Computed values

r2SCAN run on CaIrSi3 (space group I4mm, tetragonal) finished: density = 6.08 g/cm³, energy above competing phases = -5 meV/atom, cohesive energy = 5.31 eV/atom, states at Fermi level = 0.37 per eV per atom
r2SCAN run on AuHg3K (space group Cmcm, orthorhombic) finished: density = 9.85 g/cm³, energy above competing phases = 20 meV/atom, cohesive energy = 1.36 eV/atom, states at Fermi level = 0.26 per eV per atom
r2SCAN run on Li2MgGeTe4 (space group I-4) finished: density = 4.09 g/cm³, energy above competing phases = 8 meV/atom, cohesive energy = 2.96 eV/atom
r²SCAN+rVV10 run on I6Na2Zr (space group R-3, rhombohedral) finished: density = 4.41 g/cm³, energy above competing phases = -3 meV/atom, cohesive energy = 3.13 eV/atom
r²SCAN+U run on Co3Cu3O12Te2 (space group I2_13, cubic) finished: density = 6.13 g/cm³, energy above competing phases = 18 meV/atom
r²SCAN+rVV10 run on GeHgTe (space group Imm2, orthorhombic) finished: density = 7.27 g/cm³, energy above competing phases = 90 meV/atom, cohesive energy = 2.45 eV/atom, states at Fermi level = 0.01 per eV per atom
PBEsol run on BaCrF4 (space group I4/mcm, tetragonal) finished: density = 4.43 g/cm³
r²SCAN+rVV10 run on O8Rb2W (space group P2_1/c, monoclinic) finished: density = 4.71 g/cm³, energy above competing phases = 259 meV/atom, cohesive energy = 4.27 eV/atom
r2SCAN run on Nb2O6SrTi2 (space group P4/mmm, tetragonal) finished: density = 5.75 g/cm³, energy above competing phases = 28 meV/atom, cohesive energy = 6.60 eV/atom, states at Fermi level = 0.15 per eV per atom
r2SCAN run on Bi16CrO56Sn15 (space group P-1, triclinic) finished: density = 8.35 g/cm³, energy above competing phases = 22 meV/atom, cohesive energy = 4.44 eV/atom
r2SCAN run on As2Cu4K (space group R-3m, rhombohedral) finished: density = 5.91 g/cm³, energy above competing phases = -19 meV/atom, cohesive energy = 3.39 eV/atom, states at Fermi level = 0.27 per eV per atom
r2SCAN run on Ag16Ge7Hg8O32Tc (space group P2, monoclinic) finished: density = 7.61 g/cm³, energy above competing phases = 85 meV/atom, cohesive energy = 3.50 eV/atom, states at Fermi level = 0.06 per eV per atom
r²SCAN+rVV10 run on BiHgO3 (space group R-3c, rhombohedral) finished: density = 10.38 g/cm³, energy above competing phases = 72 meV/atom, cohesive energy = 3.18 eV/atom, states at Fermi level = 0.29 per eV per atom
r2SCAN run on Ca24MoO36Ru5 (space group P-3, trigonal) finished: density = 4.23 g/cm³, energy above competing phases = 44 meV/atom, cohesive energy = 5.59 eV/atom
r2SCAN run on AgIn16Ti47 (space group Cm, monoclinic) finished: density = 5.95 g/cm³, energy above competing phases = 12 meV/atom, cohesive energy = 4.27 eV/atom, states at Fermi level = 0.70 per eV per atom
r2SCAN run on HfIr3B4 (space group P63/m) finished: density = 15.20 g/cm³, energy above competing phases = 20 meV/atom, cohesive energy = 7.12 eV/atom, states at Fermi level = 0.29 per eV per atom
r2SCAN run on Hf2Ni3Si4 (space group Cmce) finished: density = 8.99 g/cm³, energy above competing phases = -3 meV/atom, cohesive energy = 5.81 eV/atom, states at Fermi level = 0.33 per eV per atom
PBEsol run on HfTi2C2 (space group R-3m) finished: density = 7.72 g/cm³, energy above competing phases = 79 meV/atom, states at Fermi level = 0.46 per eV per atom
r2SCAN run on In8Mo12O47 (space group P1, triclinic) finished: density = 3.84 g/cm³, cohesive energy = 5.29 eV/atom
PBEsol run on CuPbTm (space group P6_3mc, hexagonal) finished: density = 11.57 g/cm³, states at Fermi level = 0.14 per eV per atom
r2SCAN run on SnYZn (space group P6_3/mmc, hexagonal) finished: density = 6.52 g/cm³, energy above competing phases = -62 meV/atom, cohesive energy = 3.62 eV/atom, states at Fermi level = 0.15 per eV per atom
r²SCAN+U run on Cu15Lu16NiO48 (space group P-1, triclinic) finished: density = 8.78 g/cm³, energy above competing phases = 71 meV/atom
r2SCAN run on AsCoHf (space group Pnma, orthorhombic) finished: density = 11.81 g/cm³, energy above competing phases = 46 meV/atom, cohesive energy = 5.42 eV/atom, states at Fermi level = 0.10 per eV per atom
r2SCAN run on Ga4Hf3Zn4 (space group Immm, orthorhombic) finished: density = 9.94 g/cm³, energy above competing phases = 114 meV/atom, cohesive energy = 3.64 eV/atom, states at Fermi level = 0.38 per eV per atom